DFT results

crystal  symmetry  case  experiment  theory  remark  result
ZrGe  Cmcm, orthorhombic  -  -  r2SCAN meta-GGA  -  electronic DOS in a window of about ±0.2 eV centered on the Fermi energy 0.335 states/eV per atom; average Fermi velocity 4.075 10⁵ m/s
LaAgSi  Cmcm, orthorhombic  -  -  DFT (PBEsol)  -  electronic DOS in a window of about ±0.4 eV centered on the Fermi energy 0.474 states/eV per atom; polycrystalline shear modulus in the Voigt-Reuss-Hill approximation 47.50 GPa; Hill Young's modulus E_H 120.0 GPa; Poisson's ratio from the Hill-averaged bulk and shear moduli 0.263; v_L (polycrystal) 4.699 km s⁻¹; polycrystalline shear wave velocity 2.664 km s⁻¹
IrSF  P3m1, trigonal  free-standing 2D crystal, 2 layers thick  -  EV93  doubtful  CBM depth below vacuum 3.4 eV
BaCoTe2O8 (100)  C2/m, monoclinic  8.5-Å-thick slab  -  PBEsol+U  -  largest on-site spin moment 2.103 μ_B
tetragonal AgGaS2  -  -  C11 87.9 GPa (tetragonal, single crystal, 298 K), C12 58.4 GPa (chalcopyrite, Brillouin scattering), C13 59.2 GPa (tetragonal, single crystal, 298 K), C33 75.8 GPa (chalcopyrite, Brillouin scattering)  r2SCAN meta-GGA  -  elastic stiffness c11 91.29 GPa; elastic stiffness c12 59.95 GPa; elastic stiffness c13 60.26 GPa; elastic stiffness c33 80.21 GPa
LiNbO3-type ZnTiO3  R3c, rhombohedral  In-on-Zn substitution, 1 in every 8 substituted  -  r2SCAN meta-GGA  -  substitution energy E_sub 1.2 eV
CdHfTiO5  Cmc21, orthorhombic  -  -  WC  doubtful: it includes the strain energy of another functional's geometry  ΔH_f -2.8 eV atom⁻¹
Ni2SnSb  Pmmn, orthorhombic  -  -  r2SCAN meta-GGA  -  unit-cell parameter a 3.970 angstrom; cell length b 5.059 angstrom; lattice constant c 6.771 angstrom
LaPtSbO6  P312  (11-20) surface, 7.9 Å film  -  HSE06 hybrid DFT  -  theoretical direct gap E_g,dir 2.361 eV
CoCu2Al4 (11-20)  R-3m, rhombohedral  5.5-Å-thick slab  -  r2SCAN meta-GGA  -  electronic DOS in a window of about ±0.2 eV centered on the Fermi energy 0.349 states/eV per atom; largest on-site spin moment 1.720 μ_B
GaAlS2Se (010)  Cm, monoclinic  5.6-Å-thick slab  -  DFT (PBEsol)  doubtful: the cells may differ in a second way, such as a distortion that only some of them made, so their differences needn't come from the stated change  CBM depth below vacuum 4.2 eV
Mg2AuZn3  Fmmm, orthorhombic  neutral Au antisite on the Mg site (next to 2 Au, 2 Mg and 10 Zn), 36-atom supercell  -  r2SCAN meta-GGA  -  mean radial shift ⟨Δr⟩ of the defect's first neighbours (negative if inward) -0.022 angstrom; maximum host-atom displacement 0.102 angstrom
CsBeF3 (001)  P212121, orthorhombic  19.4-Å-thick slab  -  SevenNet-0 (machine-learned potential)  -  surface energy σ 0.1 J m-2
Y2NiZn7  P-4m2, tetragonal  neutral Ni antisite on the Zn site (site 1 of 5), 30-atom cell, μ_i = μ_i(pure element)  -  r2SCAN meta-GGA  -  formation enthalpy 0.1 eV
FeCoAl2  P4/mmm, tetragonal  -  -  r2SCAN meta-GGA  -  electronic DOS in a window of about ±0.4 eV centered on the Fermi energy 0.617 states/eV per atom; spin polarization near the Fermi level -63.50 %; largest on-site spin moment 0.873 μ_B
CaScAu4Al2  R-3m  -  -  r2SCAN+SOC  -  electronic DOS in a window of about ±0.4 eV centered on the Fermi energy 0.376 states/eV per atom
ScCoC2  P4/nmm, tetragonal  -  -  r2SCAN+rVV10  -  electronic DOS in a window of about ±0.4 eV centered on the Fermi energy 0.211 states/eV per atom
MgHg2Zn2Te5 (100)  I-4m2, tetragonal  4.5-Å-thick slab  -  HSE06 hybrid DFT  -  surface energy σ 0.2 J m-2
Au2Cu3Al2  -  (001)-oriented film, slab thickness of about 13 Å, surface indexed in the ordered cell  -  DFT (PBEsol)  -  electronic DOS in a window of about ±0.2 eV centered on the Fermi energy 0.372 states/eV per atom
HfZrGe2 (110)  Pmc21, orthorhombic  9.4-Å-thick slab  -  HISS  doubtful: it includes the strain energy of another functional's geometry  surface energy σ 1.9 J m-2
Pd8InGa2  Immm, orthorhombic  Zn-on-Pd substitution (next to 2 Ga, 2 In and 7 Pd), 1 in every 24 substituted  -  r2SCAN meta-GGA  -  unit-cell parameter a 4.077 angstrom; cell length b 6.928 angstrom; lattice constant c 12.05 angstrom; average distance from the impurity site to the 11 nearest atoms 2.759 angstrom; change in average atomic volume -0.354 %
Si3GeS8  P1  -  -  rVV10  -  electron band mass 0.91 mₑ
Ba2ZnSi3  Fmmm, orthorhombic  neutral Si vacancy (site 1 of 2), 24-atom supercell  -  HISS  -  electronic DOS in a window of about ±0.4 eV centered on the Fermi energy 0.419 states/eV per atom
Ga5BAs6  P1, triclinic  Si-on-B substitution, 1 in every 4 substituted  -  HLE16  -  theoretical largest spacing between adjacent energy levels near the Fermi level 0.396 eV; theoretical HOMO-LUMO gap 0.000 eV
MgBeCdSe3  Cc, monoclinic  -  -  mTASK  -  reciprocal of the direction-averaged inverse hole effective mass 0.676 mₑ
SnBiSbTe4  P2/m, monoclinic  -  -  LAK  doubtful: it includes the strain energy of another functional's geometry  ΔH_f -0.1 eV atom⁻¹
Zr4N  -  (110) film, about 11 Å thick, with Ti for the outermost Zr  -  r2SCAN meta-GGA  -  electronic DOS in a window of about ±0.2 eV centered on the Fermi energy 0.757 states/eV per atom; spin polarization near the Fermi level 16.49 %; largest on-site spin moment 0.985 μ_B
ScZr2Al  P4/mmm  Hf substituting for Zr, 6.25% Hf  -  HSE12  -  electronic DOS in a window of about ±0.4 eV centered on the Fermi energy 0.811 states/eV per atom
La2TiIr3Si4  C222, orthorhombic  -  -  DFT (PBEsol)  -  electronic DOS in a window of about ±0.4 eV centered on the Fermi energy 0.646 states/eV per atom
Ti2CoZn (110)  P4/mmm, tetragonal  6.3-Å-thick slab  -  r2SCAN meta-GGA  -  theoretical energy gap 0.0 eV
Chevrel-phase KMo6S8  -  -  -  r2SCAN meta-GGA  -  electronic DOS in a window of about ±0.4 eV centered on the Fermi energy 0.560 states/eV per atom
Nb7Mo  P4/mmm, tetragonal  neutral Nb vacancy (site 3 of 4), 32-atom cell, Nb-rich growth conditions  -  HSE06 hybrid DFT  doubtful: it includes the strain energy of another functional's geometry  formation enthalpy 3.1 eV